Computed values

B2GP-PLYP-D3(BJ)//ωB97X-D3(BJ) gives gaseous PdCpH (name: (cyclopentadienyl)hydridopalladium) a singlet–triplet electronic energy gap (E$_{T}$ − E$_{S}$) of 0.56 eV. B2GP-PLYP-D3(BJ)//ωB97X-D3(BJ) gives gaseous AlMe2(AsH3)⁻ (singlet, in loosely held pieces, anion of: (arsine)dimethylaluminium) (remark: another form is lower in this method) a singlet–triplet electronic energy gap (E$_{T}$ − E$_{S}$) of 0.27 eV.